Simulation summary

Q: What does PET-OMAD-S (machine-learned potential) give for SiGeC4N8 in P-43m?
A: The highest zone-center phonon frequency of the computed cell is 2429 cm^-1.